* monoclinic HfO2, Y–H defect pair (Y_Hf–H_i), net spin 1 μB at charge -1 and 0 μB at charge -2, in a metastable form at charge -1: HISS + one-dimensional multiphonon theory with HSE06 coupling (remark: one charge is never the lowest (negative U); the pair isn't bound at some charges; depends on where the coupling is taken; such values missed their lab check badly, and real capture can be far faster) direct MPE electron capture cross section at room temperature (initial charge -1) 1.1e-18 cm²
* Si-I, Ge–F defect pair (Ge_Si–F_i), net spin 1 μB at charge 0 and 0 μB at charge -1, in a metastable form at charge -1: r2SCAN meta-GGA (remark: one charge is never the lowest (negative U); it has rearranged away from the named sites; the pair isn't bound at some charges; one charge would lose its carrier to a band; from an extrapolated curve; such values missed their lab check) structural relaxation energy of the q = -1 state from the atomic positions of the q = 0 state 0.06 eV, Huang–Rhys factor in charge state -1, starting from the geometry of charge state 0 5.5
* HfO2 layer on the (0001) surface of GaN, Ga atom (bonded to 3 N at 2.05 to 2.08 Å and 1 Hf at 2.96 Å; 3.8 Å from the defect's centre; 0.6 Å into the GaN from the interface at the Ga face (0001) of GaN) at an O vacancy (charge 0; 2.5 Å into the amorphous HfO2 from the interface at the Ga face (0001) of GaN) in a stack: HSE06 hybrid DFT (remark: one small model of the interface; atoms move off their sites) q_Ga (IAO, ground state) 0.25 e
* SiI3N(CH3)2 adsorbed on the Si-terminated HfSi(210) surface (b < c < a): detailed balance with unit sticking on RPBE//rev-vdW-DF2 (remark: the same calculation in rev-vdW-DF2 missed its lab check on binding energies; an adsorbate has partly split; some starts fell apart, so it may be short-lived) log10(k_des/s⁻¹) at 200 °C 9.9, log10(k_des/s⁻¹) at 300 °C 11.2, log10(k_des/s⁻¹) at 400 °C 12.1
* a-InGaZnO (In:Ga:Zn = 3:1:1), Zn atom (bonded to 5 O; 2.59 Å from the defect) at interstitial H (charge -1; as a hydroxyl; nearest metals In at 2.3 Å, Zn at 2.3 Å, Zn at 2.6 Å, In at 2.7 Å and In at 2.8 Å): r2SCAN meta-GGA (remark: such values missed their lab check; a learned potential made the glass; it may ionize in a larger cell; metals trap two of the electrons, and in HSE06 such forms are almost never as stable as charge +1) C_Q (e²qQ/h) of ⁶⁷Zn -19.2 MHz, η_Q 0.75
* charge-compensated Sr-doped tetragonal Hf0.25Zr0.75O2 (P42/nmc) with Sr on 6.25% of cation sites and vacancies on 3.12% of O sites, stress-free, one quasi-random Zr23Hf7Sr2O62 cell: r2SCAN meta-GGA (remark: the same calculation in r2SCAN+rVV10 missed its lab check; the tetragonal cell is distorted, and is tetragonal only on average; nearer to cubic than to tetragonal) tr(ε^S)/3 (static, relative) 32.7, lowest principal static dielectric constant at constant strain 27.7, middle principal static relative permittivity at fixed strain 31.2, greatest principal value of the static relative permittivity tensor at zero strain change 39.4
* Zr_Ti defect 0.2 Å beneath the Si/Ti-terminated (0001) surface of Ti5Si3: rev-vdW-DF2 (remark: this method missed its lab check on pure metals) substitutional formation energy E_form (Zr supplied by solid zirconium, Ti removed to solid titanium) -0.10 eV, E_seg (vs. equivalent site 5.1 Å deep, negative when this site is preferred) 0.01 eV
* second transition state in the aqueous cleavage of the Sn-O bond of Sn(OH)3-OSn(OH)2CH3 (a cluster model of a tin-oxo resist) by HF with H3O⁺, 3 further explicit waters, etchant at 1 mol/L, its parts already together, a path on which the metal first binds the new group; at this point: Sn-O breaks: B3LYP-D4/C-PCM Sn–O distance to the leaving group 3.167 Å, magnitude of the imaginary wavenumber 101 cm-1
* cubic Mg1 O1 (Fm-3m, no. 225), Na–vacancy defect pair (NaMg–VMg), charge 0, spin 3/2, about Cs symmetry, nucleus: Na with 6 O at 2.21 to 2.25 Å, part of the defect, 2.25 Å from the atom with the most spin: DD-PBE0 on HSE06 geometries e²qQ/h for ²³Na -2.45 MHz, local spin population from Voronoi analysis 0.000 electrons
* reaction of GeF3-NHGe(OH)3 (a model cluster for the oxidized germanium nitride surface) with H2O2 in water that breaks the Ge–N bond without O–O cleavage, 3 further explicit waters, etchant at 1 mol/L, associative path: PBE0-D3(BJ)/SMD//B3LYP-D4 (remark: this method missed its lab check; the change with temperature is unreliable; rough, as its top isn't a saddle) log10(k_Eyring/s⁻¹) per bond at 80 °C with 1 mol/L etchant 5.3
* interstitial H near the interface of SiO2 on the polar faces of 4H-SiC, 3.1 Å into the amorphous SiO2 from interface 2, the C face, (000-1), of 4H-SiC against SiO2, bonded to 1 O at charge +1, bonded to 1 O at charge -1: HSE06 hybrid DFT (remark: one site in one model; its rebonding leaves an atom further out short of a bond; the H stays a proton, with its electrons on the stack's own atoms; this method missed its lab check) optical charge-transition level from charge 0 to -1, relative to the 4H-SiC VBM 2.52 eV, E_relax after vertical transition (0 → -1) 0.59 eV, ΔQ (0/-1) 1.6 amu^½ Å
* gaseous BH2(NH2), name: aminoborane: binary-encounter-Bethe (BEB) theory on Hartree-Fock orbitals with an ωB97M-V threshold (remark: this method missed its lab check) maximum total electron ionization cross section σ_max 5.07 Å²
* zinc-blende ZnS (F-43m), vacancy of Zn, net spin 0 μB at charge 0 and 1 μB at charge -1: HSE06 hybrid DFT (remark: one charge is never the lowest (negative U); such values missed their lab check) structural relaxation energy of the q = -1 state from the atomic positions of the q = 0 state 2.41 eV
* gaseous Fe(C14H14O) (C14H14O has SMILES CC(CC([O-])=C1C=CC=C1)c1cc[cH-]c1), from the crystal with space group P212121, 4 formula units per primitive cell: rev-vdW-DF2 dipole moment 3.69 D, lowest ω_harm 48 cm-1, mean distance between bonded iron and carbon atoms 2.032 Å
* beta-Ga2O3, substitutional Se impurity at the O site (SeO), threefold (two octahedral Ga neighbors) O site, charge +2, Se relaxed off the site: r2SCAN meta-GGA shortest Se–O distance among the neighbors of Se and of its initial site 1.86 Å, stretching constant k(Se–O) for the nearest O among atoms neighboring Se or its starting site 14.1 eV/Å², shortest Se–Ga distance among the neighbors of Se and of its initial site 2.36 Å, stretching constant k(Se–Ga) for the nearest Ga among atoms neighboring Se or its starting site 8.7 eV/Å², distance r(Se–Ga) to the 2nd nearest of the Ga atoms adjacent to Se or to its site before relaxation 2.43 Å, spring constant for stretching between selenium and the 2nd closest gallium atom adjacent to it or to its initial position 6.7 eV/Å²
* TiB2 (P6/mmm), Cl trapped at a vacancy of Ti, Cl next to 6 B and 2 Ti: RPBE on rescaled r2SCAN geometries (remark: not checked against measurements) binding energy of interstitial chlorine to the vacancy excluding ZPE (positive for attraction) 6.54 eV, Cl–vacancy binding energy (relative to interstitial Cl, positive for attraction, with r2SCAN ZPE correction) 6.58 eV
* beta-Si3N4, Al–Si defect pair (AlSi–SiN), charge +1, spin 1/2, on the N site with 3 Si at a mean 1.73 Å, about C1 symmetry, nucleus: Si with 3 N at 1.71 to 1.73 Å and 1 Si at 2.21 Å, 2.21 Å from the atom with the most spin: HSE06 hybrid DFT (remark: this charge is never the stable one) local spin population from Voronoi analysis 0.031 electrons, integrated s spin density inside the atomic PAW sphere 0.003 electrons, p-orbital spin population in the atom's PAW sphere 0.009 electrons, d-orbital spin population in the atom's PAW sphere 0.004 electrons
* α-cristobalite SiO2(101) with 4.9 single silanols per nm², band of the Hf-C stretch of CH3 bonded to Hf (mixed with the Hf-O stretch of O bonded to C and Hf; one mode per cell) at the reacting site after the step O-H* + Hf(MeCp)2Me(OMe) → O-Hf(MeCp)Me(OMe)* + MeCpH, 1.6 nm² cell: rev-vdW-DF2 (remark: not checked against measurements; the product may have lower forms) out-of-plane IR intensity per cell 0.0 km/mol
* a-InGaZnO (In:Ga:Zn = 1:3:6), Zn atom (bonded to 4 O at 1.87 to 2.06 Å), defect-free, quenched sample 7: LAK on r2SCAN geometries (remark: such values missed their lab check; a learned potential made the glass) C_Q (e²qQ/h) of ⁶⁷Zn 28.3 MHz
* an O vacancy holding one H in amorphous In-Sc oxide (In:Sc = 5:1), mean over sites: HISS (remark: a learned potential made the glass; not checked against measurements; some of its traps are shallow in r2SCAN, and may ionise in a larger cell; leaves out sites that trap nothing; at some sites another trap is over 1 eV lower) (+1/-1) level's depth below the conduction band minimum -0.57 eV, trap depth below E_C of the (+1/-1) level, after any downhill migration hop in each charge state -0.68 eV
* amorphous oxide of In and Ga in the atomic ratio 2:1, O atom (bonded to 2 In and 1 Ga; 3.99 Å from the defect) (the lower in shift of 2 such) at an O vacancy holding one H (charge -1; as H on metal; the missing O was bonded to 4 In; nearest metals In at 2.0 Å, In at 2.2 Å, In at 2.4 Å, In at 2.6 Å and Ga at 3.4 Å): r2SCAN meta-GGA (remark: not checked against measurements; a learned potential made the glass; it may ionize in a larger cell; metals trap two of the electrons, and in HSE06 such forms are almost never as stable as charge +1; includes a lasting rearrangement of the glass; without the cell's charged background, about 0.2 eV higher per unit of positive charge; with the core hole its sign may differ) O 1s binding energy shift without final-state effects, relative to the O average in the defect-free film -0.54 eV, O 1s BE shift (initial state only, same atom, defective minus pristine) 0.11 eV
* zinc-blende GaP (F-43m), Ag on Ga's site, net spin 2 μB at charge 0 and 1 μB at charge -1: HISS (remark: the spin is unsure; such values missed their lab check) structural relaxation energy of the q = 0 state from the atomic positions of the q = -1 state 0.15 eV, Huang–Rhys factor in charge state 0, starting from the geometry of charge state -1 8.0, effective phonon energy ħΩ in charge state 0, along the 0/-1 configuration coordinate 17 meV, structural relaxation energy of the q = -1 state from the atomic positions of the q = 0 state 0.16 eV, Huang–Rhys factor in charge state -1, starting from the geometry of charge state 0 8.2, effective phonon energy ħΩ in charge state -1, along the 0/-1 configuration coordinate 18 meV
* orthorhombic Ni2 Si1 (Pnma, no. 62), substitutional Nb impurity at the Ni site (NbNi), the lowest of the inequivalent sites: r2SCAN meta-GGA partial charge on niobium from Bader analysis 1.09 e, μ(Nb) 0 Bohr magnetons, V_rel 10.8 Å3, minimum Nb-Si distance 2.51 Å, minimum Nb-Ni distance 2.62 Å
* adsorbed SiH2Cl2 on fluorinated monoclinic-phase ZrO2(001) with a bridging F density of 7.5 nm⁻², coverage 0.93 per nm², intact: r2SCAN+rVV10 (remark: at best metastable, as a reacted form is lower in r2SCAN+rVV10) adsorbate net charge from Bader analysis 0.05 e, ΔE_vac on adsorption -0.08 eV
* orthorhombic Si2 Ti1 (Cmcm, no. 63), substitutional Ge impurity at the Ti site (GeTi), rich limits set by the pure elements or spontaneous vacancies, ignoring other compounds: optB86b-vdW on r2SCAN geometries (remark: not checked against measurements) solution energy of Ge under Ti-rich conditions, relative to bulk Ge 4.72 eV, solution energy of Ge under Si-rich conditions, relative to bulk Ge 3.03 eV
* cubic Y2O3, N–vacancy defect pair (NO–VY), charge +2, on the Y site with 6 O at 2.25 to 2.33 Å, atom: O with 1 N at 1.27 Å and 3 Y at 2.53 to 2.83 Å, 1.3 Å from the defect: r2SCAN meta-GGA ground-state partial charge on oxygen from Bader analysis -0.74 e, change in O Bader charge relative to the perfect crystal 0.73 e
* clean (111) surface of Pt, reaction NH3 → NH2* + H* (dissociative adsorption), 1.07 nm² cell: rev-vdW-DF2//r2SCAN+rVV10 (remark: r2SCAN+rVV10 missed its lab check on barriers; its electronic state is in doubt) activation energy with respect to the adsorbed reactant 1.36 eV, E_TS relative to separated reactants 0.22 eV, activation energy for the back reaction 0.13 eV
* single-layer CuAlP2S6 with the CuInP2S6 structure, in a form with no polar shift, on its own relaxed lattice: r2SCAN+rVV10 (remark: not checked against measurements) energy relative to the polar phase 141.84 meV per 10-atom cell
* Al substituting for Si at the coincidence interface of tetragonal MoSi2(110) with N-terminated TiN(111), one solute atom per 0.71 nm², matched at 4:9 surface cells, rotated by 0.1°, TiN strained by 0.9% and 0.6%: r2SCAN meta-GGA (remark: not checked against measurements; an idealized interface, with no sites tried inside the TiN; the fracture surfaces are metastable) E_seg^surf for solute left on TiN after separation (reference: substitutional site in bulk MoSi2, negative if bound) -0.85 eV
* c-BN, B self-interstitial (B_i), net spin 1 μB at charge 0 and 0 μB at charge -1: DD-r2SCAN ΔQ (0/-1) 0.43 amu^½ Å, max. atomic displacement, 0/-1 0.05 Å
* bare AlN(10-10), surface Al atom (bonded to H and 3 N; level with the adsorbate-free surface's top heavy atom) beside intact adsorbed SiHCl3, coverage 1.08 per nm²: r2SCAN+rVV10 (remark: partly dissociated, with a bond stretched by over 18%; at best metastable, as a reacted form is lower) Al–H bond length 1.72 Å, minimum bond distance r_min(Al–N) 1.83 Å, longest Al–N bond length 1.95 Å
* amorphous Ga-Zn oxide (Ga:Zn = 1:1), O atom (bonded to 2 Ga and 2 Zn at 1.90 to 2.06 Å), defect-free, quenched sample 5: LAK on r2SCAN geometries (remark: such values missed their lab check; a learned potential made the glass) nuclear quadrupole coupling constant C_Q of ¹⁷O -2.29 MHz